Simulation summary

At the r2SCAN+rVV10 level, the band of the O-H stretch of weakly hydrogen-bonded OH bonded to Si (one mode per cell) at the reacting site after the step O-H* + Si2Cl6 → O-Si(SiCl3)Cl2* + HCl (SiCl3 = trichlorosilyl) on amorphous SiO2 with 4.1 OH/nm² (cell covering 1.5 square nanometres) (remark: such values missed their lab check in r2SCAN+rVV10; one small patch, and a learned potential made the glass; the product may have lower forms) shows a harmonic frequency of 3712 cm^-1 and a harmonic band position after H → D exchange of 2704 cm^-1.
At the r2SCAN+rVV10 level, a gain peak (mostly the Ge-H stretch of GeH bonded to Ge and two Si) in the infrared difference spectrum (after less before, reacting groups only, field normal to the surface, 20 cm-1 line width) of the step NH3(g) → NH2* + H* (at the two atoms of one dimer (bare Ge and bare Ge)) on otherwise H-passivated Si(001)-(2×1) surface (cell covering 2.4 square nanometres) (remark: the product may have lower forms) shows a harmonic frequency of 2074 cm^-1.
At the r2SCAN+rVV10 level, the band of the umbrella of CH3 bonded to Si (3 modes per cell) at the reacting site after the step N-H* + SiMe3Cl → N-SiMe3* + HCl on β-Si3N4(0001) with 6.0 NH2/nm² and 6.0 NH/nm² (cell covering 1.5 square nanometres) (remark: such values missed their lab check in r2SCAN+rVV10; the product may have lower forms) shows a mean harmonic wavenumber weighted by IR intensity of 1254 cm^-1 and a harmonic band position after H → D exchange of 998 cm^-1.
According to RPBE at r2SCAN's lattice, interstitial H in HfZrO4 in Pc (polar orthorhombic phase, Hf and Zr in alternate (001) planes, charge -1, C1 symmetry, local vibrational mode: the 2nd highest of 3) has a harmonic frequency calculated in the 96-atom host supercell with one k-point of 1294 cm^-1.
According to DFT (PBEsol), the band of the torsion of OH bonded to Mo (mixed with the bend of OH bonded to two Al; one mode per cell) at the reacting site after the step O-MoF5* + H2O → O-MoF4(OH)* + HF (earlier: MoF6 binds at O-H and loses F as HF) on hydroxylated α-Al2O3(0001) with a bridging OH density of 15.3 nm⁻² (cell covering 1.4 square nanometres) (remark: such values missed their lab check in r2SCAN+rVV10; the product may have lower forms; less sure, as it couples to atoms that were held) has a harmonic frequency of 541 cm^-1.
At the PBEsol at r2SCAN's lattice level, a silicon atom occupying a hafnium lattice site neighboring a hydrogen interstitial in polar orthorhombic hafnium dioxide in Pca21 (charge +1, C1 symmetry, local vibrational mode: the highest of 2, mainly a stretch of O-H) (remark: rough, as the stretch pulls hard on its neighbours) shows a harmonic vibrational frequency of 3156 cm^-1.